## PbLa3N [Pm-3m], at 1 GPa
DFT (PBE) results
calculated band gap E_g: 0.00 eV

## SnSi4 [C2]
HSE06@PBE results
calculated band gap E_g: 1.04 eV

## BaCaO2 [P-6m2]
GW (G₀W₀@PBE) results
calculated band gap E_g: 4.01 eV

## GeC7 [P-43m]
HSEsol results
calculated band gap E_g: 3.34 eV